DFT results

compound; space group; theory; energy relative to the composition-weighted average of W2Mo2SeTe7 and W2Mo2STe7 in their Cm forms [meV/atom]; direction-averaged hole mass m_h (harmonic mean) [m0]
W4Mo4SeSTe14; P1; rev-vdW-DF2; -0.457; 2.427